First-principles data

Ti5Mn3Ge4 (C2/m) by r2SCAN (remark: doubtful) -> density of states within about 0.4 eV of the Fermi level 0.681 states/eV per atom, spin polarisation near the Fermi level -8.35 %, highest zone-centre vibration of the computed cell 325.8 cm⁻¹, largest spin moment on one atom 3.024 μB
MgZrRu4 (F-43m), +2% biaxial strain in the (001) plane by HSE06 (remark: without LO-TO splitting) -> top optical phonon 302 cm-1
YPdZn4 (R3m) by r2SCAN -> lattice constant a 5.157 Å, lattice constant c 12.95 Å, density 7.629 g/cm³, mean distance to the nearest neighbour 2.721 Å
Cu3SnTe4 (I-42m) by r2SCAN -> density of states within about 0.2 eV of the Fermi level 0.424 states/eV per atom